Simulation summary

[our DFT code (r²SCAN)] (ZnTe)_(1−x)(CdTe)_x with x = 45% (Li doping 10^20.7 cm⁻³, S co-doping 10^19.5 cm⁻³, growth temp. 1000 °C, anion share 1): log10 p (cm^-3) = 20.43, log10(compensating charge concentration [cm^-3]) = 19.48, solid solubility as log10(atoms/cm³) = 21.00, supersaturation of the dopant = -0.0614 eV
[hybrid DFT (HSE06)] Cs3Tl2Br9 in P-3m1, #164: calculated smallest direct gap = 0.89 eV
[DFT (r2SCAN)] Lu2NiIn in Cmcm, #63: volume = 21.9 Å³ per atom
[band alignment in G0W0 (on r²SCAN's bands)] Be2PoTe in R3m, (11-20) surface: G0W0 ionization potential = 5.88 eV, G0W0 electron affinity of the most stable surface = 3.16 eV
[r²SCAN+rVV10] SbTe3 in R-3m, #166: calculated density = 6.67 g/cm3, E_compound − E_competing phases = 107 meV per atom, cohesive energy per atom = 2.52 eV per atom, DOS at EF = 0.56 per eV per atom
[r²SCAN+rVV10] Na3AlBr6 in C2, #5: hole self-trapping energy = 0.70 eV, self-trapped hole level depth = 2.09 eV
[DFT (r2SCAN)] SrTaSbO6 in P312, #149: hole self-trapping energy = 0.87 eV, self-trapped hole level depth = 2.51 eV
[DFT-PBE] CsTa2Se4 in P-6m2, #187: formation energy from the elements = -0.99 eV per atom
[r²SCAN+rVV10] LuOs2Si2 in I4/mmm: calculated density = 12.58 g/cm3, E_compound − E_competing phases = -80 meV per atom, cohesive energy per atom = 7.01 eV per atom, DOS at EF = 0.53 per eV per atom
[DD-RSH-CAM with spin-orbit coupling] SrCu2SiSe4 in Ama2, #40: calculated VBM–CBM gap = 2.96 eV
[our DFT code (PBEsol)] In2O3: In2O3 with 1 Ga, 1 Sn and 1 H added, and 2 In and 1 O removed, in charge state +2, structure a6b2a3: energy relative to the initial configuration = -0.04 eV
[DFT (r2SCAN)] Ti2TcCo in Fm-3m, #225: degree of elongation of the equilibrium particle shape = 1, flatness of the Wulff construction = 1, weighted surface energy of the Wulff shape = 2.82 J/m², E_form (5 nm NP) = -0.212 eV per atom, Wulff crystal sphericity = 0.98
[r²SCAN+rVV10] RbMgCl3 in P63/mmc: calculated density = 2.79 g/cm3, E_compound − E_competing phases = 5 meV per atom, cohesive energy per atom = 3.62 eV per atom [experiment: RbMgCl3 (6H, P63/mmc): density 2.77 g/cm³ (single crystal)]
[hybrid DFT (HSE06)] HgZn2F6 in Pnma: calculated VBM–CBM gap = 4.26 eV
[VASP (PBEsol)] AuAl2 (C1) phase at Al richness 0: area fraction of the dominant facets = 45.4 %, average work function = 4.38 eV, mean surface stress = -0.119 N/m
[DFT (r2SCAN)] B2 NiGa, (211)-oriented surface, NSP calculation: surface formation energy = 1.38 J/m²